First-principles data

Task: estimate the PBE0-D3(BJ)/SMD//B3LYP-D4 with 12 explicit outer waters result for the reaction of [Bi(H2O2)(OH)(H2O)4]²⁺ with HO2⁻ in water to give [Bi(HO2)2(H2O)4]⁺ and H2O (ligand, in any protonation state: peroxide) (remark: the same calculation in ωB97M-V/SMD missed its lab check; the method's mean absolute error on like measurements is 2.2 log units).
Answer: log10 of the complex formation constant at 25 °C 7.5

Task: estimate the PBE0-D3(BJ)/SMD//B3LYP-D4 with no outer waters result for the equilibrium [CdCl2(H2O)4](aq) + Cl⁻(aq) ⇌ [CdCl3(H2O)3]⁻(aq) + H2O (remark: the same calculation in ωB97M-V/SMD missed its lab check; the method's mean absolute error on like measurements is 8.8 log units).
Answer: log10 of the complex formation constant at 25 °C 6.5

Task: estimate the r2SCAN-D4/SMD//B3LYP-D4 with 12 explicit outer waters result for the solution equilibrium F^- + [CoF5(H2O)]^2- <=> [CoF6]^3- + H2O with water as the solvent (remark: the same calculation in ωB97M-V/SMD missed its lab check; the method's mean absolute error on like measurements is 1.9 log units; a species may have a lower form).
Answer: log10 of the complex formation constant at 25 °C -4.3

Q: What does LC-ωPBE-D3(BJ)/SMD//B3LYP-D4 with no outer waters give for the aqueous equilibrium [Hg(H2O)6]²⁺ + C3H4N2 ⇌ [Hg(C3H4N2)(H2O)5]²⁺ + H2O (ligand, in any protonation state: pyrazole) (remark: the same calculation in ωB97M-V/SMD missed its lab check; the method's mean absolute error on like measurements is 8.8 log units)?
A: The log10 of the complex formation constant at 25 °C is 6.3.

Task: estimate the PBE0-D3(BJ)/SMD//B3LYP-D4 with 12 explicit outer waters result for the reaction [Zn(H2O)6]²⁺ + C3H3N2⁻ ⇌ [Zn(C3H4N2)(OH)(H2O)3]⁺ + 2 H2O in aqueous solution (ligand, in any protonation state: pyrazole) (remark: the same calculation in ωB97M-V/SMD missed its lab check; the method's mean absolute error on like measurements is 2.2 log units).
Answer: log10 of the complex formation constant at 25 °C 10.2

Task: estimate the PBE0-D3(BJ)/SMD//B3LYP-D4 with 12 explicit outer waters result for the aqueous complexation reaction [Ru(H2O)6]3+ + CH4N2S = [Ru(CH4N2S)(H2O)5]3+ + H2O (ligand, in any protonation state: thiourea) (remark: the same calculation in ωB97M-V/SMD missed its lab check; the method's mean absolute error on like measurements is 2.2 log units; a structure keeps a stray imaginary mode).
Answer: log10 of the complex formation constant at 25 °C 6.9

Q: What does ωB97M-V/C-PCM//B3LYP-D4 with no outer waters give for the reaction of [Co(H2O)6]²⁺ with CHO2⁻ in water to give [Co(CHO2)(H2O)5]⁺ and H2O (ligand, in any protonation state: formate) (remark: the same calculation in ωB97M-V/SMD missed its lab check)?
A: The log10 of the complex formation constant at 25 °C is 10.6.

Q: What does ωB97M-V/SMD//B3LYP-D4 with no outer waters give for the reaction of [In(C2H3O2)(H2O)5]²⁺ with C2H3O2⁻ in water to give [In(C2H3O2)2(H2O)4]⁺ and H2O (ligand, in any protonation state: acetate) (remark: this method missed its lab check; the method's mean absolute error on like measurements is 8.1 log units)?
A: The log10 of the complex formation constant at 25 °C is 10.1 and the Δ_rG⦵(25 °C) is -57.4 kJ mol⁻¹.

Task: estimate the PBE0-D3(BJ)/SMD//B3LYP-D4 with 12 explicit outer waters result for the aqueous equilibrium [Ce(H2O)8]³⁺ + C6H4O2²⁻ ⇌ [Ce(C6H4O2)(H2O)6]⁺ + 2 H2O (ligand, in any protonation state: catecholate) (remark: the same calculation in ωB97M-V/SMD missed its lab check; the method's mean absolute error on like measurements is 2.2 log units).
Answer: log10 of the complex formation constant at 25 °C 14.4

Task: estimate the r2SCAN-D4/SMD//B3LYP-D4 with 12 explicit outer waters result for the aqueous equilibrium [Bi(H2O)8]³⁺ + C3H4N2 ⇌ [Bi(C3H4N2)(H2O)7]³⁺ + H2O (ligand, in any protonation state: pyrazole) (remark: the same calculation in ωB97M-V/SMD missed its lab check; the method's mean absolute error on like measurements is 1.9 log units).
Answer: log10 of the complex formation constant at 25 °C 2.0

Task: estimate the LC-ωPBE-D3(BJ)/SMD//B3LYP-D4 with no outer waters result for the aqueous complexation reaction [Fe(NH3)(H2O)5]3+ + NH3 = [Fe(NH3)2(H2O)4]3+ + H2O (remark: the same calculation in ωB97M-V/SMD missed its lab check; the method's mean absolute error on like measurements is 8.8 log units).
Answer: log10 of the complex formation constant at 25 °C 6.9

Q: What does LC-ωPBE-D3(BJ)/SMD//B3LYP-D4 with no outer waters give for the aqueous equilibrium [Pd(H2O)4]²⁺ + C3H3N2⁻ ⇌ [Pd(C3H4N2)(OH)(H2O)2]⁺ + H2O (ligand, in any protonation state: pyrazole) (remark: the same calculation in ωB97M-V/SMD missed its lab check; the method's mean absolute error on like measurements is 8.8 log units)?
A: The log10 of the complex formation constant at 25 °C is 32.9.

Q: What does PBE0-D3(BJ)/SMD//B3LYP-D4 with 12 explicit outer waters give for the aqueous equilibrium [Ag(NH2OH)(H2O)2]⁺ + NH2OH ⇌ [Ag(NH2OH)2(H2O)2]⁺ (ligand, in any protonation state: hydroxylamine) (remark: the same calculation in ωB97M-V/SMD missed its lab check; the method's mean absolute error on like measurements is 2.2 log units)?
A: The log10 of the complex formation constant at 25 °C is 2.0.

Q: What does PBE0-D3(BJ)/SMD//B3LYP-D4 with 12 explicit outer waters give for [MnF3(H2O)3]⁻ + F⁻ = [MnF4(H2O)2]²⁻ + H2O (aqueous) (remark: the same calculation in ωB97M-V/SMD missed its lab check; the method's mean absolute error on like measurements is 2.2 log units)?
A: The log10 of the complex formation constant at 25 °C is -1.9.

Q: What does PBE0-D3(BJ)/SMD//B3LYP-D4 with no outer waters give for the aqueous equilibrium [Zn(H2O)6]²⁺ + CH4N2S ⇌ [Zn(CH4N2S)(H2O)5]²⁺ + H2O (ligand, in any protonation state: thiourea) (remark: the same calculation in ωB97M-V/SMD missed its lab check; the method's mean absolute error on like measurements is 8.8 log units)?
A: The log10 of the complex formation constant at 25 °C is 0.5.

Q: What does PBE0-D3(BJ)/SMD//B3LYP-D4 with no outer waters give for [Au(H2O)2]⁺(aq) + I⁻(aq) ⇌ [AuI(H2O)](aq) + H2O (remark: the same calculation in ωB97M-V/SMD missed its lab check; the method's mean absolute error on like measurements is 8.8 log units)?
A: The log10 of the complex formation constant at 25 °C is 20.7.